When the initial uptake of bis(ethylcyclopentadienyl)ruthenium after the inhibitor (dimethylamino)trimethylsilane (100 Pa; a layer with a one-molecule gap in each cell wherever it stays) on clean Ru(0001) slab relative to AlN(0001) with NH3 on one quarter of the topmost Al atoms and NH2 on all the others (precursor supplied at 10 Pa) is calculated with transition-state theory on optB88-vdW//r2SCAN+rVV10 (no better than guessing on published processes) (remark: r2SCAN+rVV10 missed its lab check on sticking probabilities; first steps on ideal surfaces, not a film's selectivity; this approach missed its lab check on selectivity; uptake on AlN may be too low; uptake on Ru(0001) may be too high), the log10 of the uptake selectivity for Ru(0001) over AlN (ratio of rates) at 150 °C is 32.4, the log10 of the uptake selectivity for Ru(0001) over AlN (ratio of rates) at 250 °C is 27.1 and the log10 of the uptake selectivity for Ru(0001) over AlN (ratio of rates) at 350 °C is 23.4.